Computed values

According to HSE06, as a correction to r2SCAN+rVV10, the chalcopyrite-type ZnSiP$_2$(1 1 0) surface has a HSE06 ionization potential of 5.89 eV and a hybrid-functional (HSE06) electron affinity at the most stable facet of 3.93 eV. According to r2SCAN+rVV10, the KMg$_5$Pt$_2$(0 1 0) surface (Immm) has an E$_{vac}$ − E$_F$ of 3.28 eV.